MnP-type FeS: calculated and measured properties

Bulk modulus
- calculated, r²SCAN+rVV10: 90 GPa
- expt.: 35 GPa (MnP type, single crystal, 298 K, high-pressure phase, extrapolated to zero pressure, diamond-anvil XRD compression)